With PET-MAD-S 1.6 (machine-learned potential), we obtain for vacancy-ordered double perovskite Cs2HfBr6 a cell volume per atom of 36.1 Å^3/atom.
With r²SCAN+D3(BJ), we obtain for C5H5FIN in P21/m a cell volume per atom of 13.5 Å^3/atom.